{"compound": "rhombohedral Bi4In4KRb3H4", "space_group": "R3m, rhombohedral", "method": "PET-OMAD-S (machine-learned potential)", "energy of formation [eV per atom]": -0.2}